Computed values

According to HSE06-D3(BJ)//r²SCAN+rVV10, the reaction La(PEt3)* + 3 Cl* → La vacancy + LaCl3(PEt3)(g) at a top La atom (originally bonded to 8 Cl) on LaCl₃ (101̄0) surface (1.96 nm² cell) (remark: not checked against measurements) has a desorption energy of the volatile etch product of 5.17 eV.

According to rev-vdW-DF2, the reaction CH3OH* → CH3O* + H* on Ir(211) precovered with 9.1 CO per nm² (1.09 nm² cell) has a d(O–H) at the transition state for the bond being cleaved of 1.54 angstrom, a ν_imag of the transition state (magnitude, slab frozen) of 848 1/cm, a Q_ads^TS (Bader, net) of -0.21 e and a ZPVE correction to the forward barrier height of -0.20 eV.

At the r2SCAN level, an In atom (with a share of the trapped electrons; neighbours O at 2.17, 2.19, 2.29 and 2.32 Å; nearest metal Zn at 2.57 Å; 4.3 Å from the defect) at interstitial H (charge -1; as a hydroxyl; nearest metals Zn at 2.3 Å, Ga at 2.3 Å, In at 2.5 Å, Ga at 2.8 Å and Ga at 3.0 Å) in amorphous 1:4:1 indium-gallium-zinc oxide (remark: a learned potential made the glass; metals trap two of the electrons, and in HSE06 such forms are almost never as stable as charge +1) shows a gain ΔN_s in sphere-integrated s-state occupation, referenced to the same atom in the defect-free system of 0.19.

At the ωB97M-V/SMD//B3LYP-D4 level, the aqueous cleavage of the Si-O bond of Si-OH at a corner of the cube Si8O12, whose other corners bear H (a cluster model of SiO2) by HF2⁻ (3 further explicit waters, etchant at 1 mol/L, associative path) (remark: this method missed its lab check) shows a reactant complex (RC) electronic energy relative to infinitely separated reactants of -39.7 kJ/mol, an electronic energy of the first saddle point (Si–F bond formation) measured from the separated reactants of -17.5 kJ/mol, an electronic energy change from the separated reactants to the first intermediate (adduct) of -36.9 kJ/mol, a ΔE_elec of transition state TS2 (2-fold H transfer) vs. separated reactants of -10.8 kJ/mol, a relative electronic energy of the second intermediate (adduct, separated reactants set to zero) of -28.1 kJ/mol and a third-step (Si–O bond scission) transition-state electronic energy relative to the reactants at infinite separation of -16.9 kJ/mol.